{"formula": "ScBe3As3", "sg": "R-3", "xc": "HSE", "calculated band gap [eV]": 0.50}
{"formula": "BaIr2Ga2", "sg": "Fddd", "xc": "r²SCAN", "calculated band gap [eV]": 0.00}
{"formula": "TmCo12B6", "sg": "R-3m", "xc": "r²SCAN", "remark": "4f levels left out", "calculated band gap [eV]": 0.00}
{"formula": "BaCaZnS3", "sg": "Cmcm", "xc": "HSE", "calculated band gap [eV]": 3.14}
{"formula": "Ca3WN3", "sg": "Cmcm", "xc": "r²SCAN", "calculated band gap [eV]": 0.00}
{"formula": "Re6P13", "sg": "R-3", "xc": "HSE", "calculated band gap [eV]": 0.00}
{"formula": "KGd(CO3)2", "sg": "C2/c", "xc": "HSE", "calculated band gap [eV]": 6.15}
{"formula": "K3UPu2S6", "sg": "C2/m", "xc": "HSE", "calculated band gap [eV]": 0.74}